First-principles data

V₄Cr₃Ir (space group P4/mmm) / optB86b-vdW / near-Fermi-level density of states (DOS, window half-width ≈ 0.4 eV) 0.643 states/eV per atom
FeNi4 (space group R-3m), Au substituting for Ni (next to 3 Fe and 9 Ni), 1 in 28 / PBEsol+DMFT / largest persistent d-electron local moment in the paramagnet 2.096 μ_B / largest instantaneous d-shell moment m_inst 2.518 μ_B
ZrAu (space group P4/nmm), Ag substituting for Au, 1 in 16 / r2SCAN meta-GGA / ΔE_sub 0.90 eV
MgPt₂In (space group P4/mmm), Pb(In), 1/8 substitution / r2SCAN+SOC / near-Fermi-level density of states (DOS, window half-width ≈ 0.4 eV) 0.293 states/eV per atom